optB88-vdW//rev-vdW-DF2 gives the reaction TaCp(CO)4* → Ta(cyclo[CCHCHCHCH])(CO)4* + H* on Al-terminated Al3Ta(110) (remark: the same calculation in rev-vdW-DF2 missed its lab check) an activation energy from the adsorbed reactant of 1.46 eV and a transition-state energy relative to the gas-phase reactant of 0.57 eV.